Computed values

* rhombohedral LiBe3AlO5 (space group R3m): r2SCAN crystal density 3.20 g/cm3, signed distance to the hull of all other phases (positive above) 19 meV/atom, cohesive energy (E_coh) 6.03 eV/atom
* trigonal MgZn2MnO4 (space group P3m1): r2SCAN+U+rVV10 crystal density 4.71 g/cm3, signed distance to the hull of all other phases (positive above) 45 meV/atom
* tetragonal CsAgO (space group I4/mmm): r2SCAN+rVV10 crystal density 5.42 g/cm3, signed distance to the hull of all other phases (positive above) -45 meV/atom, cohesive energy (E_coh) 3.15 eV/atom [expt.: CsAgO (KAgO type, I-4): density 5.26 g/cm³ (X-ray density)]
* monoclinic lithium cobalt phosphate (LiCoPO4) (space group Cc): r2SCAN+U crystal density 3.08 g/cm3, signed distance to the hull of all other phases (positive above) 12 meV/atom
* CsCl-type MgPd (space group Pm-3m): r2SCAN crystal density 6.91 g/cm3, signed distance to the hull of all other phases (positive above) -78 meV/atom, cohesive energy (E_coh) 3.62 eV/atom, DOS at the Fermi level 0.40 per eV per atom
* orthorhombic Ag5PS4Cl2 (space group Amm2): PBE crystal density 4.80 g/cm3, signed distance to the hull of all other phases (positive above) -6 meV/atom, cohesive energy (E_coh) 2.89 eV/atom
* triclinic Si3H3OBr7·2H2O (space group P1): r2SCAN+D4 crystal density 2.70 g/cm3, signed distance to the hull of all other phases (positive above) 163 meV/atom
* orthorhombic MgGa2Te4 (space group Pmn21): r2SCAN+rVV10 crystal density 5.04 g/cm3, cohesive energy (E_coh) 3.11 eV/atom
* tetragonal KB2H7 (space group I-4): PBE crystal density 0.99 g/cm3, signed distance to the hull of all other phases (positive above) 62 meV/atom, cohesive energy (E_coh) 3.15 eV/atom
* monoclinic RbCrH2O (space group C2): r2SCAN crystal density 3.67 g/cm3, signed distance to the hull of all other phases (positive above) 92 meV/atom, cohesive energy (E_coh) 3.26 eV/atom
* triclinic Rb3Mo7S14Cl3 (space group P1): r2SCAN+rVV10 crystal density 4.14 g/cm3, signed distance to the hull of all other phases (positive above) 46 meV/atom
* Si5O(PO4)6 (space group R-3): r2SCAN crystal density 2.79 g/cm3, signed distance to the hull of all other phases (positive above) -10 meV/atom, cohesive energy (E_coh) 5.79 eV/atom
* rhombohedral ScSn2NbO6 (space group R3m): r2SCAN crystal density 5.64 g/cm3, signed distance to the hull of all other phases (positive above) 127 meV/atom, cohesive energy (E_coh) 5.85 eV/atom
* Na5InO4 (space group P-4m2): r2SCAN crystal density 3.19 g/cm3, cohesive energy (E_coh) 3.43 eV/atom
* orthorhombic ScTi2CuB5 (space group Cmcm): r2SCAN crystal density 4.88 g/cm3, signed distance to the hull of all other phases (positive above) 23 meV/atom, cohesive energy (E_coh) 6.27 eV/atom, DOS at the Fermi level 0.16 per eV per atom
* LaBe2H7 (space group R-3): r2SCAN crystal density 2.98 g/cm3, signed distance to the hull of all other phases (positive above) 25 meV/atom, cohesive energy (E_coh) 3.09 eV/atom
* triclinic Ni9As (space group P-1): PBE crystal density 8.99 g/cm3, signed distance to the hull of all other phases (positive above) 30 meV/atom, cohesive energy (E_coh) 4.63 eV/atom, DOS at the Fermi level 1.81 per eV per atom
* hexagonal LiSc2NbC2 (space group P63/mmc): r2SCAN crystal density 3.64 g/cm3, signed distance to the hull of all other phases (positive above) 55 meV/atom, DOS at the Fermi level 0.56 per eV per atom
* trigonal BaMgZr2Se6 (space group P-31m): r2SCAN+rVV10 crystal density 4.56 g/cm3, signed distance to the hull of all other phases (positive above) 57 meV/atom, cohesive energy (E_coh) 4.91 eV/atom
* orthorhombic BaFeN2 (space group Cmce), no spin: r2SCAN crystal density 5.93 g/cm3, cohesive energy (E_coh) 4.58 eV/atom, DOS at the Fermi level 0.801 per eV per atom
* orthorhombic Y2NHCl2 (space group Ibam): PBE crystal density 4.21 g/cm3, signed distance to the hull of all other phases (positive above) 43 meV/atom, cohesive energy (E_coh) 4.86 eV/atom
* tetragonal PtSnI6 (space group P42/mcm): r2SCAN+rVV10 crystal density 6.27 g/cm3, signed distance to the hull of all other phases (positive above) 245 meV/atom, cohesive energy (E_coh) 2.36 eV/atom, DOS at the Fermi level 0.81 per eV per atom
* tetragonal Sr3CrOsO7 (space group I4mm): r2SCAN crystal density 6.63 g/cm3, cohesive energy (E_coh) 5.57 eV/atom, DOS at the Fermi level 0.179 per eV per atom
* monoclinic CoHfBr5F (space group P21): r2SCAN+U crystal density 4.57 g/cm3, signed distance to the hull of all other phases (positive above) 51 meV/atom